{"compound": "Fr2PbBr2Cl2", "space_group": "I4/mmm", "method": "r²SCAN+rVV10", "bulk over shear modulus": 2.81, "longitudinal sound speed [km/s]": 2.34, "transverse sound speed [km/s]": 1.15, "mean sound speed [km/s]": 1.29, "Debye temperature [K]": 111, "minimum lattice thermal conductivity [W/(m K)]": 0.22}
{"compound": "orthorhombic Zr2Ir5Al", "space_group": "No. 55", "method": "r2SCAN meta-GGA", "mean interband ε2 from 800 to 2500 nm": 35}
{"compound": "triclinic C15H11N3O3", "space_group": "No. 2", "method": "r²SCAN+rVV10", "mean Bader basin volume (C) [Å³]": 9.9, "mean Bader basin volume (H) [Å³]": 6.4, "mean Bader basin volume (O) [Å³]": 16.7, "mean Bader basin volume (N) [Å³]": 10.5}
{"compound": "tetragonal AcCmV2O8", "space_group": "No. 119", "method": "r2SCAN meta-GGA", "mean Bader basin volume (Ac) [Å³]": 20.3, "mean Bader basin volume (Cm) [Å³]": 17.2, "mean Bader basin volume (V) [Å³]": 7.6, "mean Bader basin volume (O) [Å³]": 16.4}
{"compound": "C9H6CrO3", "space_group": "P21/m", "method": "r²SCAN+rVV10", "field gradient Vzz (Cr) [×10²¹ V/m²]": 3.43, "field gradient's asymmetry (Cr)": 0.06, "quadrupole coupling size (Cr) [MHz]": 12.4, "highest NQR line (Cr) [MHz]": 6.22}
{"compound": "monoclinic ordered Ba2.5Sr0.5Ag2", "space_group": "No. 12", "method": "r2SCAN meta-GGA", "plasma frequency [eV]": 2.07, "rms Fermi velocity [×10⁵ m/s]": 3.34, "resistivity times mean free path [×10⁻¹⁶ Ω m²]": 42.3, "lowest plasma frequency [eV]": 1.50, "highest plasma frequency [eV]": 2.46, "resistivity times mean free path along best axis [×10⁻¹⁶ Ω m²]": 33.5}
{"compound": "orthorhombic Mn2B", "space_group": "No. 70", "method": "r2SCAN meta-GGA", "formation energy [eV per atom]": -0.28, "expt.": "Mn2B (tetragonal, I4/mcm): formation enthalpy -91.6 kJ/mol (298 K)"}
{"compound": "BaNi2S4", "space_group": "P21/m", "method": "r2SCAN meta-GGA", "mean Bader charge (Ba) [e]": 1.50, "mean Bader charge (Ni) [e]": 0.53, "mean Bader charge (S) [e]": -0.64}
{"compound": "triclinic Ag10Si3S11", "space_group": "No. 2", "method": "r2SCAN meta-GGA", "distance to the next valence band [eV]": 0.00}
{"compound": "monoclinic La8GaAl2", "space_group": "No. 12", "method": "r2SCAN meta-GGA", "absorption of a small sphere in water (400 to 700 nm) [μm²/μm³]": 14, "absorption of a small sphere in water (700 to 1350 nm) [μm²/μm³]": 4.0}
{"compound": "orthorhombic Cs3NbTe2S2", "space_group": "No. 42", "method": "r²SCAN+rVV10 shifted to the HSE06 gap", "theoretical onset above band gap [eV]": 0.02, "onset of direct absorption at 10 per μm [eV]": 2.81, "direct absorption at 589 nm [per μm]": 0.00, "efficiency of an ideal solar cell 0.5 μm thick by direct absorption [%]": 13.2}
{"compound": "tetragonal Tl2CdGeS4", "space_group": "No. 121", "method": "r²SCAN+rVV10", "volume [Å³ per atom]": 24.4}